DFT results

crystal	case	functional	remark	nuclear quadrupole coupling constant C_Q of ¹⁷O [MHz]
low-density amorphous structure of InGaZnO4 at 5.53 grams per cubic centimetre	O atom (bonded to 1 Ga and 2 Zn at 1.82 to 1.93 Å), quenched structure 6, no defects	r2SCAN with semicore states	such values missed their lab check; a learned potential made the glass	4.63